Cu3Au-type PtCu₃, bismuth replacing copper, on 1 of 24 sublattice sites / DFT-PBEsol / D(E) averaged from about 0.4 eV below to about 0.4 eV above EF 0.337 states/eV per atom
Ba3Ga2Si2 in C2/m, In substituting for Si, 1 in 10 / DFT-HSE06 / D(E) averaged from about 0.4 eV below to about 0.4 eV above EF 0.331 states/eV per atom
LaRh₄Sn₆ in I4̄2m, lead replacing tin (site 1 of 2), on 1 of 18 sublattice sites / DFT-r2SCAN / D(E) averaged from about 0.4 eV below to about 0.4 eV above EF 0.408 states/eV per atom
delta-TiN, scandium replacing titanium, Sc doping level: 6.25% / mBEEF / D(E) averaged from about 0.4 eV below to about 0.4 eV above EF 0.383 states/eV per atom
ordered Mg₂PdGa₀.₅Al₀.₅ in P6̄m2, gold replacing palladium (next to 3 Al and 8 Mg), on 1 of 8 sublattice sites / DFT-PBEsol (remark: doubtful) / D(E) averaged from about 0.4 eV below to about 0.4 eV above EF 0.258 states/eV per atom
Sc₅As₃ in P6₃/mcm, neutral scandium vacancy defect (8-fold site), simulation box of 48 atoms / DFT-r2SCAN / D(E) averaged from about 0.4 eV below to about 0.4 eV above EF 0.691 states/eV per atom
V₂MoMn in Fm3̄m, titanium replacing vanadium, Ti doping level: 25% / r2SCAN+SOC / D(E) averaged from about 0.4 eV below to about 0.4 eV above EF 0.792 states/eV per atom
SrRh₂B₂ in Fddd / DFT-PBEsol / D(E) averaged from about 0.4 eV below to about 0.4 eV above EF 0.238 states/eV per atom
Nb₅Si₃ in I4/mcm, scandium replacing niobium (site 3 of 3), Sc doping level: 5% / DFT-r2SCAN / D(E) averaged from about 0.4 eV below to about 0.4 eV above EF 0.351 states/eV per atom
VRh₆Al in P4/mmm, gold replacing rhodium (site 2 of 2), on 1 of 24 sublattice sites / DFT-r2SCAN / D(E) averaged from about 0.4 eV below to about 0.4 eV above EF 0.753 states/eV per atom
ZrNi₂Si₂ in I4/mmm, chromium replacing zirconium, on 1 of 5 sublattice sites / BLYP / D(E) averaged from about 0.4 eV below to about 0.4 eV above EF 0.598 states/eV per atom / spin polarisation of the electronic states near the Fermi level 0.15 % / net spin magnetization integrated over the cell 2.588 μ_B / largest local spin magnetic moment μ_spin 3.066 μ_B
CsMnVCl₆ in P312, neutral oxygen interstitial defect, simulation box of 27 atoms / r2SCAN+rVV10 (remark: doubtful: the cell isn't fully relaxed) / D(E) averaged from about 0.4 eV below to about 0.4 eV above EF 0.454 states/eV per atom / spin polarisation of the electronic states near the Fermi level 55.69 % / net spin magnetization integrated over the cell 22.25 μ_B / largest local spin magnetic moment μ_spin 4.509 μ_B
LuIrAl in P6̄2m, tin replacing aluminum, Sn doping level: 11.1% / HISS / D(E) averaged from about 0.4 eV below to about 0.4 eV above EF 0.365 states/eV per atom
Sr₂AgCu₃As₄ in C222, lithium replacing copper (4-fold site), on 1 of 9 sublattice sites / DFT (LDA) / D(E) averaged from about 0.4 eV below to about 0.4 eV above EF 0.342 states/eV per atom
Li₄IrO₅ in I4/m, fluorine replacing oxygen (next to 1 Ir and 5 Li), F doping level: 20% / DFT-HSE06 / D(E) averaged from about 0.4 eV below to about 0.4 eV above EF 0.211 states/eV per atom
ordered Sn₀.₂₅Ge₀.₇₅ in Cm, boron replacing germanium (site 10 of 12), on 1 of 36 sublattice sites / DFT-HSE06 / D(E) averaged from about 0.4 eV below to about 0.4 eV above EF 0.087 states/eV per atom
V₂Mo₇ in P3̄m1, neutral nitrogen interstitial defect, simulation box of 36 atoms / DFT-PBEsol / D(E) averaged from about 0.4 eV below to about 0.4 eV above EF 0.602 states/eV per atom
Ca₄PdAg in P4/mcc, nickel replacing palladium, on 1 of 4 sublattice sites / AM05 / D(E) averaged from about 0.4 eV below to about 0.4 eV above EF 0.690 states/eV per atom
CaRhZn in C2/m, silver replacing zinc, on 1 of 12 sublattice sites / DFT-PBEsol (remark: doubtful: it relaxed to a cell whose proportions differ from the given one's by over 8%) / D(E) averaged from about 0.4 eV below to about 0.4 eV above EF 0.583 states/eV per atom
La₂Cu₂O₅ in Pbam, vanadium replacing lanthanum, on 1 of 8 sublattice sites / HISS / D(E) averaged from about 0.4 eV below to about 0.4 eV above EF 0.180 states/eV per atom
Y₅Ge₃O in P6₃/mcm, scandium replacing yttrium (8-fold site), on 1 of 20 sublattice sites / DFT-r2SCAN / D(E) averaged from about 0.4 eV below to about 0.4 eV above EF 0.389 states/eV per atom
La2Pt2Sn in P2/m / TM / D(E) averaged from about 0.4 eV below to about 0.4 eV above EF 0.604 states/eV per atom
CaAgAl₆ in P4/mmm, neutral silver-on-calcium antisite, simulation box of 32 atoms / DFT-HSE06 / D(E) averaged from about 0.4 eV below to about 0.4 eV above EF 0.255 states/eV per atom
TiMo₃S₇Se in Pm, tellurium replacing sulfur (site 6 of 7), on 1 of 28 sublattice sites / HSE06+D3(BJ) / D(E) averaged from about 0.4 eV below to about 0.4 eV above EF 0.203 states/eV per atom